Simulation summary

## Al$_5$IrRh$_4$ (P4/mmm)
DFT (LDA) results
density of states within about 0.2 eV of the Fermi level: 0.259 states/eV per atom